Simulation summary

Rb2MgZnAu2Te4 [C222]
functional: OFR2
remark: doubtful: it includes the strain energy of another functional's geometry
energy relative to the composition-weighted average of RbMgAuTe$_{2}$ and RbZnAuTe$_{2}$ in their Cmme forms: -0.364 meV/atom